Simulation summary

1. C15 Laves phase TaV2: r2SCAN+D4 lattice constant a 7.088 Å; vs experimental value: a = 7.16 Å (MgCu2 type, neutron diffraction)